- SiBiTe$_{3}$, neutral Si antisite on the Bi site (SiBi) in a sheet, 30-atom supercell: r²SCAN+D4 calculated largest energy gap near the Fermi level 0.884 eV, calculated HOMO-LUMO gap 0.000 eV